DFT results

the gas-phase dissociative ionization e⁻ + RuS3 → RuS2⁺ (rearranged) + S + 2 e⁻ / CCSD(T)//ωB97X-D3(BJ) (remark: not checked against measurements; a large triples correction) / thermochemical threshold Eth(0 K): 12.28 eV
an O vacancy near the interface of amorphous ZrO2 on amorphous Al2O3, 1.1 Å into the amorphous Al2O3 from interface 2, at a site bonded to 2 Al + 1 Zr, Fermi level at the VBM of amorphous ZrO2, against O2 molecules / HSE06 (remark: one site in one model; a lower structure may be missing; not checked against measurements) / formation energy (q = +2): -1.86 eV